diffusive transport of oxygen along the Al(111)/TiN(111) coincidence interface (TiN terminated by Ti), 13:12 coincidence cell, rotation angle 16.1°, TiN strained by -1.7% and -1.7% / RPBE (remark: the same calculation in r2SCAN missed its lab check; an idealized interface) / energy barrier for interstitial oxygen migration parallel to [-101]: 0.95 eV / energy barrier for interstitial oxygen migration parallel to [1-21]: 0.95 eV
grain-boundary diffusion of O in the Σ9 (221)[1-10] symmetric tilt boundary of bcc W / RPBE (remark: the same calculation in r2SCAN missed its lab check) / energy barrier for interstitial oxygen migration parallel to [1-10]: 1.38 eV / energy barrier for interstitial oxygen migration parallel to [11-4]: 1.38 eV